Computed values

According to r2SCAN, monoclinic SrTa2N4 (P2/m, monoclinic) has an E_f of -1.25 eV atom⁻¹. At the r2SCAN level, monoclinic AcBiO2Se (Cm, monoclinic) shows an E_f of -2.20 eV atom⁻¹.